Simulation summary

| crystal | system | method | remark | result |
|---|---|---|---|---|
| adsorbate-free Ru (0001) facet | surface Ru atom (bonded to 9 Ru, and to 2 C and N of the adsorbate; 0.1 Å below the adsorbate-free surface's top heavy atom) beside intact adsorbed benzotriazole, adsorbed at an areal density of 0.99/nm² | RPBE ΔSCF on r²SCAN+rVV10 geometries | its lab check passed, but had no case like this | Ru 3d5/2 core-level binding energy (CLBE, Fermi-level reference, aligned to one measured peak) 279.65 eV; ruthenium 3d5/2 core-electron binding energy shift (ΔCEBE) from the same level in the substrate -0.34 eV |
| bare RuAl(110) | surface Ru atom (bonded to 6 Al and 4 Ru, and to C and Ga of the adsorbate; 0.2 Å above the adsorbate-free surface's top heavy atom) beside reacted GaMe3 (split into CH3Ga (on Ru), CH3 (on Ru) and CH3 (on Al and Ru)), coverage 1.00 per nm² | RPBE ΔSCF on r²SCAN+rVV10 geometries | its lab check passed, but had no case like this; its calibration, in a metal, may not carry over; other products may be lower | Ru 3d5/2 core-level binding energy (CLBE, Fermi-level reference, aligned to one measured peak) 279.01 eV |